Simulation summary

Q: What does HSE06 ΔSCF give for an Al atom (bonded to 1 H at 1.61 Å and 4 O at 1.83 to 1.99 Å; bonded to the added H; 4.7 Å into the amorphous Al2O3 from the interface at the Ga face (0001) of GaN) at interstitial H (charge -1; 4.2 Å into the amorphous Al2O3 from the interface at the Ga face (0001) of GaN) in a stack of Al2O3 on (0001) GaN (remark: atoms' shifts narrowly missed their lab check; one small model of the interface; the glass has partly ordered; the frozen core made Al's shifts 12% off in test molecules)?
A: The Al 2p core-level shift relative to the same atom in the defect-free structure is -1.45 eV.

Q: What does PBEsol ΔSCF on HSE06 geometries give for an Al atom (bonded to 3 N at 1.76 to 1.89 Å; 2.2 Å from the defect's centre; 1.1 Å into the Al0.25Ga0.75N from the interface at the N face (000-1) of Al0.25Ga0.75N) at an N vacancy (charge +1; 3.3 Å into the Al0.25Ga0.75N from the interface at the N face (000-1) of Al0.25Ga0.75N) in a stack of Si3N4 on the polar planes of Al0.25Ga0.75N (remark: atoms' shifts narrowly missed their lab check; one small model of the interface; the frozen core made Al's shifts 12% off in test molecules)?
A: The ΔEB(Al 2p) with respect to the mean EB inside the Al0.25Ga0.75N without the defect is 0.88 eV, the initial-state contribution to the Al 2p core-level shift relative to the mean line position inside defect-free Al0.25Ga0.75N is 1.10 eV and the final-state shift ΔE_fin(Al 2p) relative to the defect-free Al0.25Ga0.75N interior mean is -0.22 eV.

Task: estimate the r2SCAN ΔSCF on HSE06 geometries result for an Al atom (bonded to 5 O at 1.80 to 1.98 Å; 2.0 Å from the defect's centre; at the interface) at an O vacancy (charge +2; 0.1 Å into the amorphous Al2O3 from the interface) in a stack of amorphous InGaZn4O7 with an amorphous Al2O3 overlayer (remark: atoms' shifts narrowly missed their lab check; one small model of the interface; includes a wider rearrangement of the stack; the frozen core made Al's shifts 12% off in test molecules).
Answer: Al 2p core-level shift relative to the same atom in the defect-free structure 0.86 eV

Task: estimate the PBEsol ΔSCF on HSE06 geometries result for an Al atom (bonded to 4 N at 1.89 to 1.92 Å; 3.7 Å from the defect's centre; 4.1 Å into the Al0.25Ga0.75N from the interface at the N face (000-1) of Al0.25Ga0.75N) at interstitial H (charge +1; 5.4 Å into the Al0.25Ga0.75N from the interface at the N face (000-1) of Al0.25Ga0.75N) in a stack of Al2O3 on (0001) Al0.25Ga0.75N (remark: atoms' shifts narrowly missed their lab check; one small model of the interface; the glass has partly ordered; the frozen core made Al's shifts 12% off in test molecules).
Answer: ΔEB(Al 2p) with respect to the mean EB inside the Al0.25Ga0.75N without the defect 0.42 eV, initial-state contribution to the Al 2p core-level shift relative to the mean line position inside defect-free Al0.25Ga0.75N 0.39 eV and final-state shift ΔE_fin(Al 2p) relative to the defect-free Al0.25Ga0.75N interior mean 0.03 eV